With r²SCAN, we obtain for a Zn atom (bonded to 4 O; to 5 O without the defect; 2.47 Å from the defect) at an O vacancy (charge 0; the missing O was bonded to 2 In and 2 Zn; nearest metals In at 2.1 Å, In at 2.1 Å, Zn at 2.5 Å, Zn at 2.6 Å and Ga at 3.7 Å) in amorphous InGaZnO4 of low density (5.24 g/cm³) (remark: not checked against measurements; a learned potential made the glass; includes a lasting rearrangement of the glass; with the core hole its sign may differ) an initial-state Zn 1s binding-energy shift (relative to its element's mean in the defect-free film) of 0.28 eV and an initial-state Zn 1s binding-energy shift (relative to the same atom without the defect) of -0.15 eV.